DFT results

amorphous SiO2 with 2.1 OSiMe3 and 2.1 OH per nm², one impact of a neutral 50 eV Ar atom, incident along the normal, aimed at a point 0.1 Å from the highest Si atom, on a line that passes 1.55 Å from H 1.8 Å above the top and 1.67 Å from H 1.9 Å above the top, slab at 0 K, at the moment of the greatest force on the projectile; PBEsol on r2SCAN geometries (remark: not checked against measurements; one trajectory, not a mean; a learned potential made the glass); PE vs. resting slab + distant projectile: 25.46 eV